Si/Ti-terminated TiSi(210) with one Ti atom 5.1 Å below the surface replaced by Ge (axes b < c < a) was studied in RPBE on rescaled rev-vdW-DF2 geometries (remark: the same calculation in rev-vdW-DF2 missed its lab check on pure metals), where its Ge-for-Ti substitution energy vs. solid germanium and titanium equals 3.99 eV.